Crystal; Symmetry; Method; Mean atomic volume [Å³/atom]
monoclinic intermetallic TaMnAu6; C2/m; BEEF-vdW; 18.0
tetragonal KCo2S2 (potassium cobalt sulfide); I4/mmm; HSE; 19.5